According to r2SCAN, AlB3N4 (P-43m) (at 16 GPa) has a lowest zone-center optical phonon frequency (negative if imaginary) of 477.6 1/cm, an average lattice thermal conductivity at 300 K of 199.4 W/mK and an orientation-averaged phonon thermal conductivity at 300 K for isotopically pure material of 212.5 W/mK.
According to PBEsol, tetragonal Cu2ZnGeSe4 (I-4, No. 82) has a lowest zone-center optical phonon frequency (negative if imaginary) of 60.12 1/cm.
At the N12 level, IrRuCuAl (F-43m) shows a lowest zone-center optical phonon frequency (negative if imaginary) of 128.4 1/cm.
According to r2SCAN, orthorhombic MgHgS2 (Pmn2_1, No. 31) (cell parameters taken from MgHgSe2) has a lowest zone-center optical phonon frequency (negative if imaginary) of 27.75 1/cm.
According to PBEsol, NbW3CN3 (Pmm2) has a lowest zone-center optical phonon frequency (negative if imaginary) of 98.83 1/cm, an electron-phonon coupling constant λ of 0.660 and an electron MFP at 300 K of 5.346 nm.
According to PET-OMat-S (machine-learned potential), rhombohedral Sc2TeS (R3m, No. 160) (biaxial ε∥ = -1%, (11-20) plane) has a lowest zone-center optical phonon frequency (negative if imaginary) of 140.1 1/cm.
According to PBEsol, tetragonal FrGaO2 (I-42d, No. 122) has a lowest zone-center optical phonon frequency (negative if imaginary) of 61.19 1/cm, a mean clamped-ion dielectric constant of 3.914, a static refractive index n(0) averaged over directions of 1.978 and an optical birefringence (extraordinary minus ordinary) of -0.019.
According to LDA, 2H-NbSe2 (biaxial ε∥ = +4.5%, (0001) plane) has a lowest zone-center optical phonon frequency (negative if imaginary) of 11.23 1/cm.
At the r2SCAN level, trigonal CsKRb2Te2 (P-3m1, No. 164) shows a lowest zone-center optical phonon frequency (negative if imaginary) of 39.77 1/cm, a mean clamped-ion dielectric constant of 3.995 and a static refractive index n(0) averaged over directions of 1.999.
At the MACE-MPA-0 (machine-learned potential) level, VFe2ZnN (P4/mmm) (remark: not the ground state) shows a lowest zone-center optical phonon frequency (negative if imaginary) of 87.78 1/cm.
According to LDA, BeSiSb2 (I-42d) has a lowest zone-center optical phonon frequency (negative if imaginary) of 77.50 1/cm.
At the EAM (force field) level, orthorhombic MoNi5 (Cmmm, No. 65) shows a lowest zone-center optical phonon frequency (negative if imaginary) of 164.6 1/cm.
According to r2SCAN, CsAgSnCl6 (P312) has a lowest zone-center optical phonon frequency (negative if imaginary) of 20.10 1/cm, a mean clamped-ion dielectric constant of 2.610 and a static refractive index n(0) averaged over directions of 1.616.
At the r2SCAN+D3(BJ)-ATM level, monoclinic YScGa2N4 (C2/m, No. 12) shows a lowest zone-center optical phonon frequency (negative if imaginary) of 121.5 1/cm, a mean clamped-ion dielectric constant of 7.925 and a static refractive index n(0) averaged over directions of 2.815.
At the SevenNet-l3i5 (machine-learned potential) level, trigonal BaLaZn2Si2 (P-3m1, No. 164) shows a lowest zone-center optical phonon frequency (negative if imaginary) of 56.01 1/cm.
According to r2SCAN+D3(BJ), trigonal Bi2STeF2 (P3m1, No. 156) has a lowest zone-center optical phonon frequency (negative if imaginary) of 20.15 1/cm.